layered hexagonal (held flat) Al0.67Sc0.33N with Ca on 8.33% of the cation sites and Hf on 8.33% of the cation sites (stress-free, one quasi-random Al24Sc16Hf4Ca4N48 cell) was studied in PBEsol (remark: not checked against measurements), where its E − Ewz equals 23.7 meV per formula unit.
Within r²SCAN, Ti diffusion along the coincidence interface of Ru(0001) with Ti-terminated TiN(111) (matched at 16:13 surface cells, rotated by 13.9°, TiN strained by 0.3% and 0.3%) (remark: this method missed its lab check; an idealized interface) is found to have a segregation energy referenced to the solute's lowest-energy site in bulk Ru (negative values favor segregation) of -0.21 eV.
Within PBEsol on HSE06 geometries, B on Si's site next to F on O's site in Si2N2O (Cmc21) (charge -1, spin 1/2, about C1 symmetry, nucleus: Si with 1 O at 1.63 Å and 3 N at 1.69 to 1.75 Å, 3.26 Å from the atom with the most spin) (remark: this charge is never the stable one) is found to have a N↑ − N↓ in the atom's Voronoi cell of 0.025 electrons.
a Ga vacancy near the interface of Al2SiO5 on GaN(0001) (6.1 Å into the GaN from interface 1, the Ga face, (0001), of GaN against Al2SiO5, at a site bonded to 4 N) was studied in TASK (remark: one site in one model; the defect moves or rebonds away from this site; the same calculation in HSE06 missed its lab check), where its ε(+2/0) − E_VBM, GaN equals 0.33 eV.